First-principles data

| Crystal | Space group | Case | Method | Remark | Result |
|---|---|---|---|---|---|
| SrSb2SnO6 | #146 | +4.5% uniaxial strain along [0001] | G0W0+BSE | - | binding energy Eb of the lowest-energy direct exciton 0.662 eV; lowest bright exciton energy 4.175 eV; n_BSE(589 nm) 2.088 |
| BaNiBr6 | R-3m | - | hybrid DFT (HSE06) | - | ΔEf -1.08 eV/atom |
| CuPS3 | #136 | at 2 GPa | r2SCAN+D4 | - | ε(0) 8.7 |
| Cs3Au3P2 | #166 | +2.25% uniaxial strain along [11-20], other dimensions held | hybrid DFT (HSE06) | without LO-TO splitting | ω_max(Γ) 295 1/cm |
| YTlGeBr6 | #149 | - | DFT (LDA) | - | compression modulus 23 GPa |
| InGaAl3P5 | Imm2 | - | TM | - | theoretical band gap 1.51 eV |
| NaCaAt3 | #194 | - | optB88-vdW | - | theoretical band gap 1.57 eV |
| Ba4Ra2As3I3 | #2 | - | hybrid DFT (HSE06) | - | D_calc 5.108 g/cm^3; mean distance to the closest neighbouring atom 3.388 Å; unit-cell parameter a 8.459 Å; lattice parameter b 8.459 Å; length of lattice vector c 8.886 Å; Ra–neighbour distance averaged over the 3 closest atoms 3.346 Å |